DFT results

compound  system  method  remark  shortest bond length F-Zn (to the surface) [Å]  longest bond length F-Zn (to the surface) [Å]  height above the adsorbate-free surface's top heavy atom [Å]
bare wurtzite ZnO(10-10) surface  F atom (bonded to 3 Zn of the surface) of reacted MoF6 (split into F5MoO (with O from the slab, on Zn) and F (on Zn)), θ = 0.75 nm⁻²  r2SCAN+rVV10  other products may be lower  2.02  2.05  -0.2